Simulation summary

| Formula | Symmetry | Functional | Remark | Magnetic moment [μB/atom] |
|---|---|---|---|---|
| tetragonal Mo3ZnSi5 | I4mm, tetragonal | DFT-r2SCAN | - | 0.07 |
| monoclinic Nb7Ru6B8 | Pm, monoclinic | DFT-r2SCAN | the magnetic order is undecided | 0.02 |
| cubic AgS2 | Pa-3, cubic | r2SCAN+rVV10 | - | 0.00 |
| cubic CuTcO4 | Fd-3m, cubic | r2SCAN+U | - | 0.00 |
| monoclinic Ta5C3N3 | C2/m, monoclinic | DFT-r2SCAN | - | 0.00 |
| Sc2MgCo2 | P4/mbm | DFT-r2SCAN | - | 0.33 |
| monoclinic Ca2La4CoGe5 | P21/m, monoclinic | DFT-r2SCAN | - | 0.00 |
| cubic ScPdSn | F-43m, cubic | DFT-r2SCAN | - | 0.00 |
| orthorhombic Ca2BiMnO6 | Cmc21, orthorhombic | DFT-HSE06 | the magnetic order is undecided | 0.20 |
| monoclinic Zn7OsW8O32 | P2, monoclinic | r2SCAN+U | - | 0.00 |
| FrAt | Pm-3m | r2SCAN+rVV10 | - | 0.00 |
| Cd2SnGeN4 | Pmn21 | DFT-r2SCAN | - | 0.00 |
| Gd8AgGa7O24 | P-1 | DFT-r2SCAN | the magnetic order is undecided | 0.00 |
| orthorhombic NaCuO2 | Cmcm, orthorhombic | DFT-r2SCAN | - | 0.00 |
| Ni9O14 | P-1 | r2SCANh | - | 0.00 |
| trigonal NaPtGa2 | P-3m1, trigonal | r2SCAN+rVV10 | - | 0.00 |